Computed values

When ordered CuGa0.5Al0.5 (space group Pmmn) is calculated with r2SCAN, the plasma frequency ωp is 5.75 eV, the Fermi-surface rms average of vF is 10.1 ×10⁵ m/s, the product of resistivity and mean free path is 16.1 ×10⁻¹⁶ Ω m², the smallest principal plasma frequency is 5.11 eV, the ħω_p (max) is 6.73 eV and the resistivity–mean free path product along the best axis is 11.9 ×10⁻¹⁶ Ω m².
We ran r2SCAN on Sr2Zn12Al5 (space group R-3m) and found that its plasma frequency ωp is 4.32 eV, its Fermi-surface rms average of vF is 7.09 ×10⁵ m/s, its product of resistivity and mean free path is 20.4 ×10⁻¹⁶ Ω m², its smallest principal plasma frequency is 4.24 eV, its ħω_p (max) is 4.47 eV and its resistivity–mean free path product along the best axis is 20.3 ×10⁻¹⁶ Ω m².
When As5Se8 (space group F-43m) is calculated with r2SCAN+rVV10, the plasma frequency ωp is 1.45 eV, the Fermi-surface rms average of vF is 2.71 ×10⁵ m/s and the product of resistivity and mean free path is 64.7 ×10⁻¹⁶ Ω m².
We ran r2SCAN on La2NSe (space group R-3m) and found that its plasma frequency ωp is 3.49 eV, its Fermi-surface rms average of vF is 4.85 ×10⁵ m/s, its product of resistivity and mean free path is 20.4 ×10⁻¹⁶ Ω m², its smallest principal plasma frequency is 2.67 eV, its ħω_p (max) is 3.84 eV and its resistivity–mean free path product along the best axis is 17.2 ×10⁻¹⁶ Ω m².
We ran r2SCAN on Ba2BiPd6 (space group C2/m) and found that its plasma frequency ωp is 3.44 eV, its Fermi-surface rms average of vF is 4.14 ×10⁵ m/s, its product of resistivity and mean free path is 19.0 ×10⁻¹⁶ Ω m², its smallest principal plasma frequency is 2.83 eV, its ħω_p (max) is 4.40 eV and its resistivity–mean free path product along the best axis is 12.3 ×10⁻¹⁶ Ω m².
We ran r2SCAN on LaPd4CuSb2 (space group R-3m) and found that its plasma frequency ωp is 4.16 eV, its Fermi-surface rms average of vF is 5.22 ×10⁵ m/s, its product of resistivity and mean free path is 15.8 ×10⁻¹⁶ Ω m², its smallest principal plasma frequency is 1.91 eV, its ħω_p (max) is 4.91 eV and its resistivity–mean free path product along the best axis is 11.6 ×10⁻¹⁶ Ω m².
We ran r2SCAN on Ag4BiMg5 (space group P4/mmm) and found that its plasma frequency ωp is 6.40 eV, its Fermi-surface rms average of vF is 10.5 ×10⁵ m/s, its product of resistivity and mean free path is 13.5 ×10⁻¹⁶ Ω m², its smallest principal plasma frequency is 5.35 eV, its ħω_p (max) is 6.87 eV and its resistivity–mean free path product along the best axis is 11.9 ×10⁻¹⁶ Ω m².
We ran r2SCAN+rVV10 on Ba6Br2I3Sb (space group C2/m) and found that its plasma frequency ωp is 3.25 eV, its Fermi-surface rms average of vF is 5.55 ×10⁵ m/s, its product of resistivity and mean free path is 27.2 ×10⁻¹⁶ Ω m², its smallest principal plasma frequency is 3.18 eV, its ħω_p (max) is 3.38 eV and its resistivity–mean free path product along the best axis is 25.4 ×10⁻¹⁶ Ω m².
We ran r2SCAN on B2Ir5MgSc2 (space group P4/mbm) and found that its plasma frequency ωp is 3.33 eV, its Fermi-surface rms average of vF is 4.36 ×10⁵ m/s, its product of resistivity and mean free path is 22.5 ×10⁻¹⁶ Ω m², its smallest principal plasma frequency is 2.80 eV, its ħω_p (max) is 4.21 eV and its resistivity–mean free path product along the best axis is 17.2 ×10⁻¹⁶ Ω m².
When YAgO (space group Cmce) is calculated with r2SCAN, the plasma frequency ωp is 4.28 eV, the Fermi-surface rms average of vF is 6.16 ×10⁵ m/s, the product of resistivity and mean free path is 18.9 ×10⁻¹⁶ Ω m², the smallest principal plasma frequency is 1.82 eV, the ħω_p (max) is 5.11 eV and the resistivity–mean free path product along the best axis is 14.1 ×10⁻¹⁶ Ω m².
We ran r2SCAN on LiPu4Tl5 (space group P4/mmm) and found that its plasma frequency ωp is 2.44 eV, its Fermi-surface rms average of vF is 2.54 ×10⁵ m/s, its product of resistivity and mean free path is 26.3 ×10⁻¹⁶ Ω m², its smallest principal plasma frequency is 1.31 eV, its ħω_p (max) is 2.85 eV and its resistivity–mean free path product along the best axis is 20.0 ×10⁻¹⁶ Ω m².
When SrNiIrP2 (space group I-4m2) is calculated with r2SCAN, the plasma frequency ωp is 4.50 eV, the Fermi-surface rms average of vF is 4.91 ×10⁵ m/s, the product of resistivity and mean free path is 12.7 ×10⁻¹⁶ Ω m², the smallest principal plasma frequency is 3.46 eV, the ħω_p (max) is 4.94 eV and the resistivity–mean free path product along the best axis is 10.3 ×10⁻¹⁶ Ω m².